DFT results

## K2Nb3Br9 (space group C2/m)
r²SCAN+rVV10 results
energy above hull: 0.0 meV/atom
cohesive energy: 3.88 eV/atom
density: 4.42 g/cm³

## ZnIn2TeS3 (space group P1)
HSE06 results
calculated least direct gap: 2.02 eV
calculated band gap with spin-orbit coupling: 1.97 eV
calculated least direct gap with spin-orbit coupling: 1.97 eV